DFT results

- HgAg3Se2 in R32: SevenNet-l3i5 (machine-learned potential) (remark: doubtful: it relaxed to a cell whose proportions differ from the given one's by over 8%) shear modulus (Hill average) 4.44 GPa, Young's modulus (Hill average) 12.92 GPa, elastic constant C11 51.27 GPa, elastic constant C12 36.41 GPa, elastic constant C13 48.19 GPa, elastic constant C33 96.26 GPa